Calculated properties

Within r2SCAN+rVV10, the reaction MoCp2H2 → C10H11Mo* + H* (by C-H scission; MoCp2H2 = bis(cyclopentadienyl)dihydridomolybdenum) at a full inhibitor layer of acetylacetone (enol) (bound by Hacac → C5H7O2* + ½ H2; 2.7 per nm²) on bare W(110) (1.48 nm² cell) (remark: the inhibitors move aside, over an unknown barrier) is found to have a Bader charge of the reacting W atom at the transition state of 0.32 e, a Bader charge of the reacting C atom at the transition state of -0.28 e and a Bader charge of the reacting H atom at the transition state of -0.14 e.